First-principles data

ZrBe2 (P6/mmm), compare: mixture; PBEsol against the same mixture relaxed again; PBEsol decomposition energy ΔE_decomp (compound minus competing-phase mixture): 37 meV atom⁻¹